We ran r²SCAN on Y₂SrBaF₁₀ in C2/m (remark: doubtful: the cells may differ in a second way, such as a distortion that only some of them made, so their differences needn't come from the stated change) and found that its enthalpy of mixing ΔH_mix from the Immm end members SrYF₅ and BaYF₅ is -8.695 meV atom⁻¹.